Task: estimate the optB88-vdW//rev-vdW-DF2 result for the reaction Ru(C2H5)Cp(CO)2* + O* → Ru(CH3CH)Cp(CO)2* + OH* on Ru(0001) precovered with 7.5 O per nm² (in-plane cell area 1.59 nm²) (remark: the same calculation in rev-vdW-DF2 missed its lab check on clean surfaces' barriers; an adsorbed state may be short-lived).
Answer: transition-state energy relative to the separately adsorbed reactants 1.59 eV

Q: What does RPBE//rev-vdW-DF2 give for the reaction CHCHCHCHCCH* + O* → CHCHCCHCCH* + OH* on Ir(100)?
A: The transition-state energy relative to the separately adsorbed reactants is 1.40 eV.